DFT results

According to LDA, ZrTiGeSi3 (C2) (-1% biaxial strain in the (001) plane) has an average volume per atom of 15 A^3/atom.
At the PBEsol level, κ-carbide AlCo₃C shows an average volume per atom of 10 A^3/atom.